{"formula": "Si3N4(0001) (β phase, NH2: 6.0 nm⁻², NH: 6.0 nm⁻²)", "case": "Hf atom (in a molecule with no bond to the surface; bonded to O and 11 C) of intact adsorbed Hf(MeCp)2Me(OMe), surface concentration Γ = 0.67 nm⁻²", "xc": "r2SCAN ΔSCF on r2SCAN+rVV10 geometries", "remark": "its lab check passed, but had no case like this; its calibration, in a metal, may not carry over; less sure for a transition metal in a compound", "Hf 4f7/2 core ionization energy (relative to the vacuum level of the surface with no adsorbate, calibrated using one experimental peak) [eV]": 19.88}
{"formula": "α-quartz silica", "sg": "#154", "case": "magnesium–phosphorus complex (Mg_Si–P_Si), most stable geometry for each charge state", "xc": "DFT (r2SCAN)", "remark": "not checked against measurements", "lowest eigenvalue of the elastic dipole tensor in charge state -1, with the Fermi level at the VBM (positive for lattice expansion) [eV]": -1.9, "P_2 (principal elastic dipole components ordered P_1 ≤ P_2 ≤ P_3, positive = expansive), q = -1, E_F = E_VBM [eV]": 0.7, "P_max(q = -1, E_F = E_VBM), largest eigenvalue of the elastic dipole tensor (positive = expansion) [eV]": 7.9}
{"formula": "SiMe3(NHSiMe3) adsorbed on fluorinated rutile SnO2(110), with 4.7 terminal F and 4.7 bridging F per nm²", "case": "adsorbed as the whole molecule, 0.78 per square nanometre", "xc": "r2SCAN+rVV10", "remark": "the gap nearly closes, so it's sensitive to the cell and method", "net QTAIM charge of the adsorbate [e]": 0.57, "adsorption-induced vacuum level shift [eV]": -2.07, "adsorbate spin magnetic moment from Hirshfeld partitioning (absolute value) [μB]": 0.54}
{"formula": "monoclinic hafnium oxide", "case": "magnesium–titanium complex (Mg_Hf–Ti_Hf), total spin moment of 0 μB in the 0 charge state and 1 μB in the -1 charge state, with a metastable structure in the 0 charge state", "xc": "hybrid DFT (HSE06)", "remark": "may be a broken-symmetry spin state; one charge is never the lowest (negative U)", "configuration-coordinate difference ΔQ between the q = 0 and q = -1 equilibrium geometries [amu^½ Å]": 3.53, "ΔR_max between charge states 0 and -1 [angstrom]": 0.17}
{"formula": "Sn–O bond-breaking reaction of H3PO4 with the Sn(CH3)(OH)2-OSn(OH)2CH3 cluster (Sn-oxo photoresist model) in water", "case": "pathway with the entering group first bound to the metal, at 1 M etchant with 3 more explicit waters", "xc": "ωB97M-V/SMD//B3LYP-D4", "remark": "this method missed its lab check; includes the metal's uptake of water; the metal may hold too few waters; forms with a further bridge, which can be much lower, were left out", "E_el(reactant complex) − E_el(separated reactants) [kJ mol⁻¹]": -122.4, "relative electronic energy of the intermediate with the bond uncleaved and a new ligand other than water at the metal center (separated reactants = 0) [kJ mol⁻¹]": -137.1, "electronic energy of the product complex relative to the isolated reactants [kJ mol⁻¹]": -123.4}
{"formula": "ZrCl4(ads) on clean Cu(110)", "case": "adsorbed as the whole molecule, 0.93 per square nanometre", "xc": "rev-vdW-DF2", "shortest Zr_ads–Cu_surf bond distance [angstrom]": 2.78}
{"formula": "a-InZnO (In:Zn = 5:1)", "case": "O atom (neighbours In at 2.07 Å (which has 5 O), In at 2.10 Å (6 O), In at 2.17 Å (6 O), In at 2.38 Å (6 O)), defect-free, melt-quenched sample 4, broadened by 1 eV, energy scale aligned to the experimental peak of ZnO", "xc": "LAK with a full core hole on r2SCAN geometries", "remark": "not checked against measurements; a learned potential made the glass", "absolute height of the 1st of 3 peaks in the oxygen K-edge absorption spectrum [Mb]": 0.94, "peak absorption cross section at the oxygen K edge (2nd peak out of 3) [Mb]": 0.72, "absolute height of the 3rd of 3 oxygen K-edge absorption peaks [Mb]": 0.73}
{"formula": "a-GaZnO (Ga:Zn = 1:5)", "case": "O atom (bonded to 4 Zn; 2.99 Å from the defect) at an O vacancy holding one H (charge -1; as H on metal; the missing O was bonded to 4 Zn; nearest metals Zn at 1.9 Å, Zn at 2.0 Å, Zn at 2.1 Å, Zn at 2.2 Å and Zn at 3.4 Å)", "xc": "DFT (r2SCAN)", "remark": "not checked against measurements; a learned potential made the glass; it may ionize in a larger cell; metals trap two of the electrons, and in HSE06 such forms are almost never as stable as charge +1; without the cell's charged background, about 0.2 eV higher per unit of positive charge; with the core hole its sign may differ", "O 1s binding energy shift in the initial-state approximation, relative to the O mean in the pristine film [eV]": -0.15, "change in the atom's initial-state O 1s binding energy on introducing the defect [eV]": 0.02}